Hf1 Pt1 S6 Zr1 (space group P3m1) by rev-vdW-DF2 -> harmonic average of the effective mass of holes over crystal directions 1.014 m₀
Mg2 N3 P1 (space group Cmc2_1), biaxially strained by -2.4% in the (100) plane by r2SCAN -> harmonic average of the effective mass of holes over crystal directions 1.135 m₀, E(ε) − E(0) 12.04 meV/atom, ⟨σ_∥⟩ (tension positive) -7.238 GPa
Ba1 La1 N1 O1 (space group R3m), biaxially strained by -1.6% in the (0001) plane by r2SCAN -> harmonic average of the effective mass of holes over crystal directions 1.076 m₀, E(ε) − E(0) 6.408 meV/atom, ⟨σ_∥⟩ (tension positive) -3.110 GPa
Ba1 Cu2 O2 (space group I4_1/amd), fixed SrCu2O2 cell by r2SCAN+D4 -> harmonic average of the effective mass of holes over crystal directions 0.721 m₀
Br1 Cl5 Cs2 Sn1 (space group I4mm) by LDA (remark: doubtful) -> harmonic average of the effective mass of holes over crystal directions 1.368 m₀
Rb2YBiS4 (space group P2/m) by mBJ -> harmonic average of the effective mass of holes over crystal directions 0.712 m₀
Hf1 Mg1 O4 Sn1 (space group Imma) by r2SCAN -> harmonic average of the effective mass of holes over crystal directions 0.634 m₀
Cd1 Hf1 N2 (space group P3m1) by SCAN+rVV10 -> harmonic average of the effective mass of holes over crystal directions 0.383 m₀